Simulation summary

We ran HSE06 on hexagonal CdCsP (space group P-6m2, no. 187) and found that its calculated smallest direct gap is 1.032 eV.

We ran PBEsol on tetragonal Bi2Mg2RbK (space group P4mm, no. 99) and found that its average volume per atom is 34.1 Å³/atom.